Computed values

At the r²SCAN+rVV10 level, the band of the antisymmetric C-H stretch of CH3 bonded to Si (6 modes per cell) at the reacting site before the step O-H* + HfCl4 → O-HfCl3* + HCl on α-cristobalite SiO2(101) with 2.4 OSiMe3 and 2.4 OH per nm² (1.6 nm² cell) (remark: not checked against measurements; one of several forms of this termination) shows an IR intensity per cell with the field normal to the surface of 10 km/mol.

At the PBEsol level, the band of the bend of CH bonded to two C and Si (mixed with the bend of CH bonded to two C; C-C stretch of CH bonded to two C; the highest in wavenumber of 3 such; one mode per cell) at the reacting site after the step Si-H* + CoCp2 → Si-C5H5* + CoH(C5H5) on dimerized Si(100) slab (2×1 reconstruction, one terminal H per dimer atom) (lateral cell size 1.2 nm²) (remark: not checked against measurements; the product may have lower forms) shows an IR intensity per cell with the field normal to the surface of 0.3 km/mol.

At the rev-vdW-DF2 level, the band of the O-H stretch of weakly hydrogen-bonded OH bonded to three La (the higher in wavenumber of 2 such; one mode per cell) at the reacting site after the step O-HfCl3* + H2O → O-HfCl2(OH)* + HCl (earlier: HfCl4 binds at O-H and loses Cl as HCl) on hexagonal La2O3(0001) hydroxylated to 10.0 OH groups per nm² (lateral cell size 1.2 nm²) (remark: not checked against measurements; one of several forms of this termination; the product may have lower forms) shows an IR intensity per cell with the field normal to the surface of 13 km/mol.

At the rev-vdW-DF2 level, the band of the O-H stretch of weakly hydrogen-bonded OH bonded to two Hf (the lower in wavenumber of 2 such; one mode per cell) at the reacting site after the step O-H* + HfCl4 → O-HfCl3* + HCl on amorphous HfO2 with 6.7 OH per nm² (1.2 nm² cell) (remark: not checked against measurements; one small patch, and a learned potential made the glass; the product may have lower forms) shows an IR intensity per cell with the field normal to the surface of 77 km/mol.

According to PBEsol, the band of the bend of OH bonded to Ga and Ti (the higher in wavenumber of 2 such; one mode per cell) at the reacting site after the step O-H* + TiCl4 → O-TiCl3* + HCl on amorphous InGaZnO4 with 6.9 OH per nm² (1.2 nm² cell) (remark: not checked against measurements; one small patch, and a learned potential made the glass; the product may have lower forms; rough, from few k-points) has a total in-plane IR intensity per cell (both components added) of 310 km/mol.

According to PBEsol, the band of the antisymmetric stretch of H bonded to Mo and Si (mixed with the symmetric stretch of H bonded to Mo and Si; the lower in wavenumber of 2 such; one mode per cell) at the reacting site before the step SiH2Cl* → SiH2* + Cl* (earlier: SiH2Cl2 dissociates at its bond to Cl) on bare Mo(110) (1.1 nm² cell) (remark: not checked against measurements) has an IR intensity per cell with the field normal to the surface of 0.8 km/mol.

At the r²SCAN+rVV10 level, the band of the symmetric C-H stretch of CH3 bonded to C (6 modes per cell) at the reacting site after the step N-H* + Mo(NtBu)2(NMe2)2 → N-Mo(NtBu)2(NMe2)* + HNMe2 on (0001) face of beta-Si3N4 carrying 6.0 NH2 sites and 6.0 NH sites per nm² (lateral cell size 1.5 nm²) (remark: not checked against measurements; the product may have lower forms) shows an IR intensity per cell with the field normal to the surface of 44 km/mol.

According to r²SCAN+rVV10, the band of the Ge-H stretch of GeH bonded to three Si (one mode per cell) at the reacting site before the step O-H* + SiMe3(NMe2) → O-SiMe3* + HNMe2 on Si0.5Ge0.5(100) with every dimer's Si capped by OH and its Ge by H, the OH groups on alternate sides of the row (lateral cell size 1.2 nm²) (remark: not checked against measurements; one random arrangement of the alloy) has an IR intensity per cell with the field normal to the surface of 42 km/mol.

According to rev-vdW-DF2, the band of the twist of NH2 bonded to two Ru (one mode per cell) at the reacting site before the step NH2* → NH* + H* (earlier: NH2 is adsorbed alone) on bare (0001)-oriented Ru (lateral cell size 1.0 nm²) (remark: not checked against measurements) has an IR intensity per cell with the field normal to the surface of 0.0 km/mol.

According to rev-vdW-DF2, the band of the antisymmetric deformation of CH3 bonded to Ir (2 modes per cell) at the reacting site before the step Me* + H* → CH4 (earlier: CH4 dissociates at a bond to H) on bare (111)-oriented Ir (lateral cell size 1.0 nm²) (remark: not checked against measurements) has an IR intensity per cell with the field normal to the surface of 0.0 km/mol.

At the PBEsol level, the band of the antisymmetric Mo-O stretch of O bonded to two Al and Mo (mixed with the skeletal bend at Al bonded to six O; one mode per cell) at the reacting site before the step O-H* + (O)2MoF4* → (O)3MoF3* + HF (earlier: MoF6 binds at O-H and loses F as HF, then the grafted group loses F as HF to another O-H) on α-Al2O3(0001) (hydroxylated, bridging OH: 15.3 nm⁻²) (lateral cell size 1.4 nm²) (remark: not checked against measurements; less sure, as it couples to atoms that were held; rough, from few k-points) shows a total in-plane IR intensity per cell (both components added) of 890 km/mol.

According to r²SCAN+rVV10, the band of the torsion of SH bonded to Zn (mixed with the bend of SH bonded to three Zn; the higher in wavenumber of 2 such; one mode per cell) on one-third dissociated H2S monolayer on zinc-blende ZnS(110) (one molecule per surface Zn, fragments SH and H) (lateral cell size 1.2 nm²) (remark: not checked against measurements) has an IR intensity per cell with the field normal to the surface of 0.0 km/mol.

At the r²SCAN+rVV10 level, the band of the torsion of CH3 bonded to N (mixed with the motion of the slab's own bonds; 5 modes per cell) at the reacting site after the step Hf(NMe2)4 → Hf(NMe2)3* + NMe2* on clean AlN(10-10) slab (lateral cell size 0.9 nm²) (remark: not checked against measurements; the product may have lower forms; less sure, as it couples to atoms that were held) shows an IR intensity per cell with the field normal to the surface of 1.8 km/mol.